r2SCAN+D3(BJ)-ATM run on Na2LiNb3O6 (No. 8) (remark: doubtful: it includes the strain energy of another functional's geometry) finished: energy of mixing from LiNbO2 and NaNbO2 in the R3m structure = 19.41 meV/atom
rVV10 run on W3SSe5 (No. 156) finished: volume = 20.9 Å³/atom
r²SCAN run on CsMgAgTe2 (I-4m2) finished: calculated smallest direct gap = 2.186 eV
PET-OMat-S (machine-learned potential) run on Cd3SnTe4 (No. 121) finished: energy of formation = -0.35 eV/atom
sX-LDA run on SnHgSe2 (No. 186) finished: calculated smallest direct gap = 0.673 eV, hole mass (harmonic mean over directions) = 0.413 m_e
HISS run on ZrNi3Si2 (P6/mmm) (remark: doubtful) finished: lowest optical phonon at the zone centre (negative if imaginary) = 117.4 cm⁻¹
LDA run on Mo2Ru3Ag2Rh (No. 38), lattice fixed to that of Mo2Ru3Ir2Rh finished: calculated band gap = 0.00 eV
HSE12 run on Zn4HgSTe4 (No. 160) finished: volume = 28.2 Å³/atom
PBEsol+DMFT run on FeMn4 (No. 87), at 4 GPa finished: largest lasting moment of a d shell in the paramagnet = 0.627 μB, largest instantaneous moment of a d shell = 2.122 μB, mass enhancement of the quasiparticles = 1.786
r²SCAN run on KLi2P (No. 160) (remark: doubtful) finished: hole mass (harmonic mean over directions) = 0.621 m_e
rVV10 run on Hf2TiSe4Te2 (P3m1) finished: calculated band gap = 0.00 eV
PET-MAD-S 1.6 (machine-learned potential) run on InGaB2Sb4 (No. 38) finished: elastic Debye temperature = 286.9 K
PBEsol+DMFT run on WRu3Al2 (No. 123), ε_biax = -2% in the (100) plane finished: largest lasting moment of a d shell in the paramagnet = 0.092 μB, largest instantaneous moment of a d shell = 1.476 μB, mass enhancement of the quasiparticles = 1.083
vdW-DF2 run on Rh3Ga (No. 221) finished: volume = 15.7 Å³/atom
HISS run on TaRu3Al2 (No. 123) finished: density of states within about 0.2 eV of the Fermi level = 0.212 states/eV per atom, shear modulus (Hill average) = 147.2 GPa, Young's modulus (Hill average) = 369.9 GPa, elastic constant C11 = 502.4 GPa, elastic constant C12 = 132.6 GPa, elastic constant C13 = 134.3 GPa
HSE run on Li3Au4Zn (No. 123) finished: density of states within about 0.2 eV of the Fermi level = 0.226 states/eV per atom
r2SCAN+rVV10 run on VMoSe2Te2 (No. 187) finished: net moment = 0.17 μB/atom
GGA-PBEsol run on CsNbBr6 (R-3m) (remark: doubtful) finished: hole mass (harmonic mean over directions) = 2.241 m_e
r²SCAN run on Y4HfZrN6 (No. 12), (001)-plane biaxial strain: -3.6%, cell clamped out of plane finished: lowest optical phonon at the zone centre (negative if imaginary) = 141.7 cm⁻¹
r²SCAN run on Ta4VC2N3 (P3m1) (remark: doubtful) finished: resistivity from phonons at 300 K (along c) = 587.0 μΩ cm
r²SCAN run on AgHTe (P21/m), on the lattice of NaHTe finished: lowest optical phonon at the zone centre (negative if imaginary) = 46.77 cm⁻¹
PET-OMat-S (machine-learned potential) run on MoMn5 (No. 12) (remark: without LO-TO splitting) finished: top optical phonon = 276 cm-1
PET-OMat-S (machine-learned potential) run on Ta2WSi6 (No. 21) finished: shear modulus (Hill average) = 135.7 GPa, Young's modulus (Hill average) = 330.2 GPa, Poisson's ratio (Hill average) = 0.217, longitudinal speed of sound in a polycrystal = 6.389 km/s, transverse speed of sound in a polycrystal = 3.840 km/s, elastic Debye temperature = 520.7 K
mTASK run on RbZnI3 (No. 36) (remark: doubtful) finished: hole mass (harmonic mean over directions) = 1.031 m_e